Computed values

| compound | symmetry | system | method | remark | result |
|---|---|---|---|---|---|
| tetragonal MgNd$_{2}$Ni$_{2}$ | P4/mbm | - | GGA-PBEsol | - | near-E$_{F}$ spin polarization 75.37 %; largest on-site spin moment 3.193 μ_B |
| cubic TaFe$_{4}$Zn | F$\bar{4}$3m | neutral missing tantalum atom, calculated in a cell of 24 atoms | GGA-PBEsol | - | density of states N(E) averaged over approximately E$_{F}$ ± 0.4 eV 0.847 states/eV per atom; near-E$_{F}$ spin polarization -7.59 %; net spin magnetic moment per cell 24.54 μ_B; largest on-site spin moment 1.706 μ_B |
| orthorhombic CaMg$_{2}$Cu$_{2}$ | Cmc2$_{1}$ | (010) slab, d$_{slab}$ = 9.0 Å | GGA-PBEsol | doubtful | density of states N(E) averaged over approximately E$_{F}$ ± 0.2 eV 0.540 states/eV per atom |
| cubic YScIrNi | F$\bar{4}$3m | (110) slab, d$_{slab}$ = 6.9 Å | r²SCAN | - | calculated electronic band gap 0.00 eV |
| trigonal LiRhS$_{2}$ | P$\bar{3}$m1 | (10$\bar{1}$0) slab, d$_{slab}$ = 12.4 Å | r²SCAN | - | surface formation energy 0.97 J/m² |
| tetragonal La$_{2}$ZnIn | P4/mmm | neutral missing indium atom, calculated in a cell of 32 atoms | r²SCAN | - | largest displacement magnitude among host-lattice atoms 0.055 Å |
| tetragonal La$_{2}$Pd$_{2}$Bi | P4/mbm | neutral missing palladium atom, calculated in a cell of 30 atoms | LDA | - | density of states N(E) averaged over approximately E$_{F}$ ± 0.4 eV 0.650 states/eV per atom |
| hexagonal ordered Ba$_{0.5}$Ca$_{0.5}$As | P$\bar{6}$m2 | - | GGA-PBEsol | - | ΔE$_{f}$ -1.08 eV per atom |